Calculated properties

We ran r2SCAN+rVV10//rev-vdW-DF2 on the reaction RuH(PF3)4* → Ru(PF3)4* + H* on Al/Ru-terminated RuAl(110) (remark: this method puts whole depositions too far uphill; the slab's lower magnetic state isn't used) and found that its reaction energy E_rxn, non-interacting separate adsorbates is -0.46 eV.